Calculated properties

According to r2SCAN+U+rVV10, Rb6Mn2CrCl12 (I4/mmm) has a mean net atomic charge of Rb from Bader analysis of 0.87 e, a mean net atomic charge of Mn from Bader analysis of 1.46 e, a mean net atomic charge of Cr from Bader analysis of 1.38 e and a mean net atomic charge of Cl from Bader analysis of -0.79 e.

According to r2SCAN, monoclinic Ca2Pt2In3Ga (Cm) has an ε_2^inter(0.5 eV) of 43, an ε_2^inter(0.75 eV) of 23, an ε_2^inter(1 eV) of 26, an ε_2^inter(1.25 eV) of 22, an ε_2^inter(1.5 eV) of 20 and an ε_2^inter(2 eV) of 15.

According to r2SCAN, tetragonal Ca2MgAl (P4/mmm) has an ε_2^inter(0.5 eV) of 117, an ε_2^inter(0.75 eV) of 38, an ε_2^inter(1 eV) of 11, an ε_2^inter(1.25 eV) of 6.5, an ε_2^inter(1.5 eV) of 9.0 and an ε_2^inter(2 eV) of 17.

At the r2SCAN level, InTa2S4 (Imm2) shows an ε_2^inter(3 eV) of 11 and an ε_2^inter(5 eV) of 9.2.